| Crystal | Space group | Theory | Result |
|---|---|---|---|
| Al3TiHf2 | P6_3/mmc, No. 194 | r2SCAN | minimum Al–Al interatomic distance 2.61 Å; closest Ti–Al contact distance 2.69 Å; closest Hf–Al contact distance 3.02 Å |
| Au3Zr4 | I4/mmm, No. 139 | r2SCAN | closest Zr–Au contact distance 2.85 Å |
| Co6CaAs4 | P-6m2, No. 187 | r2SCAN | closest Co–As contact distance 2.32 Å; closest Ca–As contact distance 2.85 Å |
| NiMg4Sb | Immm, No. 71 | r2SCAN | minimum Ni–Ni interatomic distance 2.28 Å; closest Mg–Ni contact distance 2.49 Å; closest Mg–Sb contact distance 2.93 Å |
| SrAu2Ga | R-3m | r2SCAN | closest Au–Ga contact distance 2.68 Å; closest Sr–Au contact distance 3.32 Å |
| CaAg2In4 | Pnma | r2SCAN | closest Ag–In contact distance 2.84 Å; closest Ca–In contact distance 3.31 Å |
| NdO4N | Pcca, No. 54 | r²SCAN+rVV10 | closest N–O contact distance 1.20 Å; closest Nd–O contact distance 2.31 Å |
| Ga4MgSr2Ge3 | P-4m2, No. 115 | r2SCAN | closest Ga–Ge contact distance 2.64 Å; closest Mg–Ga contact distance 2.74 Å; closest Sr–Ga contact distance 3.41 Å |
| La4As2SeS | Imma, No. 74 | r²SCAN+rVV10 | closest La–As contact distance 3.01 Å; closest La–S contact distance 3.03 Å; closest La–Se contact distance 3.07 Å |
| Gd3ONTe2 | Pnma, No. 62 | r2SCAN | closest Gd–N contact distance 2.15 Å; closest Gd–O contact distance 2.23 Å; closest Gd–Te contact distance 3.09 Å |
| Mo6CuTe6 | C2, No. 5 | r²SCAN+rVV10 | closest Cu–Te contact distance 2.59 Å; minimum Mo–Mo interatomic distance 2.63 Å; closest Mo–Te contact distance 2.79 Å |
| Co2Ti3SbP6O24 | P1, No. 1 | r²SCAN+U | closest P–O contact distance 1.50 Å; closest Ti–O contact distance 1.88 Å; closest Co–O contact distance 2.12 Å; closest Sb–O contact distance 2.23 Å |